Computed values

formula & symmetry & method & calculated density [g cm⁻³] & formation energy with respect to competing phases [meV atom⁻¹] & cohesive energy per atom [eV atom⁻¹] \\
\hline
triclinic Cd$_2$Sc$_2$O$_5$ & P$\bar{1}$, triclinic & r²SCAN & 5.62 & 69 & 5.34 \\